Computed values

(010) Sr$_2$AgGa surface (Amm2), thickness t = 6.8 Å by HSE06 (remark: doubtful: it includes the strain energy of another functional's geometry) -> surface energy σ 0.6 J/m2
(110) Fe$_5$CoNi$_4$ surface (P4/mmm), thickness t = 7.0 Å by r2SCAN -> surface energy σ 2.6 J/m2
(100) Co$_3$Ni$_8$ surface (C2/m), thickness t = 11.3 Å by LDA (remark: doubtful: it includes the strain energy of another functional's geometry) -> surface energy σ 3.5 J/m2
(0001) NiGeO$_3$ surface (R-3), thickness t = 9.1 Å by N12 -> largest atomic spin magnetic moment 1.514 μ_B
NbV$_5$Mo$_2$ (I4/mmm), neutral vacancy on the niobium sublattice (v$_{\mathrm{Nb}}$), supercell of 32 atoms by r2SCAN -> average outward breathing displacement of the defect's nearest neighbours -0.100 angstrom, largest displacement of a host atom 0.100 angstrom
(010) YB$_2$C surface (Pbam), thickness t = 3.4 Å by PBEsol -> DOS within ~0.2 eV of E$_F$ 0.448 states/eV per atom
Cu$_3$Sn, film with its surfaces parallel to the (001) planes, roughly 10 Å in thickness, outermost Sn sites occupied by Al by optB88-vdW -> workfunction 4.6 eV
Cr$_3$C$_2$ (Cmcm), chromium-site tungsten (W$_{\mathrm{Cr}}$) (site 1 of 2), site fraction 1/18 by r2SCAN+rVV10 -> energy of substitution 0.7 eV
Na$_3$AsS$_4$ (Pmn2$_1$) by PBEsol -> photon energy at which the absorption coefficient reaches 10 μm⁻¹ 2.820 eV, reflectance (589 nm) 15.06 %, index of refraction at 589 nm 2.269, extinction coefficient at 589 nm 0.000, extinction coefficient at 193 nm 1.838
La$_3$TiSb$_5$ (P6$_3$/mcm) by r2SCAN -> DOS within ~0.4 eV of E$_F$ 0.315 states/eV per atom
CoNiGe (Pmc21), neutral Ni vacancy (next to 4 Co, 5 Ge and 4 Ni), 24-atom cell, from the pure elements by r2SCAN -> defect formation enthalpy ΔH$_f$ 0.4 eV
Sr$_3$Sn$_5$ (Cmcm), tin-site indium (In$_{\mathrm{Sn}}$) (11-fold site), site fraction 1/20 by r2SCAN+SOC -> DOS within ~0.4 eV of E$_F$ 0.391 states/eV per atom